Calculated properties

Q: What does r2SCAN give for SnAu3Cu2 (C2/m) (remark: doubtful: it relaxed to a cell whose proportions differ from the given one's by over 8%)?
A: The formation energy is 0.01 eV per atom.

Q: What does LDA give for TaAlPb2O6 (Fm-3m) (remark: doubtful: it includes the strain energy of another functional's geometry)?
A: The formation energy is -2.62 eV per atom.

Q: What does r2SCAN give for Heusler NbCo2Al (Fm-3m)?
A: The formation energy is -0.48 eV per atom.

Task: estimate the PET-OMat-S (machine-learned potential) result for NiTi6As2 (P-62m).
Answer: formation energy -0.66 eV per atom

Q: What does PBEsol give for AlGa2InP4 (Pm)?
A: The formation energy is -0.38 eV per atom.

Q: What does PBEsol give for ZnCdSe2 (P4/mmm)?
A: The formation energy is -0.40 eV per atom.

Task: estimate the LDA result for Ga3InSbAs3 (Pm) (remark: doubtful: it includes the strain energy of another functional's geometry).
Answer: formation energy -0.22 eV per atom

Task: estimate the PBEsol result for GaRhCuTi (F-43m).
Answer: formation energy -0.53 eV per atom

Task: estimate the PBEsol result for SnInHf4N2 (P-6m2).
Answer: formation energy -1.14 eV per atom

Q: What does PBEsol give for In2CaTe4 (Cccm)?
A: The formation energy is -0.65 eV per atom.

Q: What does OFR2 give for CuHfSc2 (P4/mmm)?
A: The formation energy is -0.09 eV per atom.

Q: What does r²SCAN+rVV10 give for NiSi2 (Pnnm)?
A: The formation energy is -0.17 eV per atom.
Experimentally, NiSi2 (Fm-3m) has a formation enthalpy of -86.5 kJ/mol (298 K).

Task: estimate the PBEsol result for MgCd2SbClI2 (Pm).
Answer: formation energy -0.71 eV per atom

Q: What does vdW-DF2 give for HfAu4Ag (C2/m)?
A: The formation energy is -0.28 eV per atom.

Q: What does vdW-DF give for Al2Li (Fm-3m)?
A: The formation energy is 0.11 eV per atom.

Task: estimate the LDA result for KRbO (F-43m).
Answer: formation energy -1.23 eV per atom

Task: estimate the PET-OMat-S (machine-learned potential) result for Hg3SSe2 (I-4m2).
Answer: formation energy -0.17 eV per atom

Task: estimate the PET-OMAD-S (machine-learned potential) result for AgLuBaSe3 (Cmcm).
Answer: formation energy -1.44 eV per atom

Q: What does r²SCAN+D3(BJ) give for SbB3N4 (P-4m2)?
A: The formation energy is -0.44 eV per atom.

Q: What does rSCAN give for MoW2Nb2C5 (P3m1)?
A: The formation energy is -0.24 eV per atom.

Q: What does LDA give for GaK2H5 (P4/mmm)?
A: The formation energy is -0.22 eV per atom.

Task: estimate the rev-vdW-DF2 result for Cu2ZnSnS2TeSe (Cm) (remark: doubtful: it includes the strain energy of another functional's geometry).
Answer: formation energy -0.39 eV per atom

Q: What does LDA give for In4PBiSb2 (R3m) (remark: doubtful: it includes the strain energy of another functional's geometry)?
A: The formation energy is -0.02 eV per atom.

Task: estimate the r²SCAN+rVV10 result for VB3 (R-3m) (remark: doubtful: it includes the strain energy of another functional's geometry).
Answer: formation energy -0.42 eV per atom